Computed values

Within r²SCAN, BaNi3Ag2 in P6/mmm is found to have a ΔE_f of 0.16 eV/atom.